Calculations on the 13 non-hydroxyl O atoms (those within 4 Å of the defect) at interstitial H (charge -1; as a hydroxyl; nearest metals Ga at 2.4 Å, Ga at 2.4 Å, Ga at 2.6 Å, Ga at 2.6 Å and Ga at 2.6 Å) in amorphous Ga2O3 with DFT (r2SCAN) (remark: not checked against measurements; a learned potential made the glass; metals trap two of the electrons; includes a lasting rearrangement of the glass; without the cell's charged background, about 0.2 eV higher per unit of positive charge) yield a mean initial-state ΔEB(O 1s) relative to the same atoms with no defect of -0.09 eV.
With PBE0-D3(BJ)//ωB97X-D3(BJ), we obtain for the insertion channel of the gas-phase GeH2 + ScCl3 reaction leading to Sc(GeH2Cl)Cl2 (remark: the same calculation in ωB97M-V missed its lab check on transition metals' reaction enthalpies; the bond is only partly broken in the product) a reaction enthalpy ΔHr (298 K) of -147.9 kJ/mol.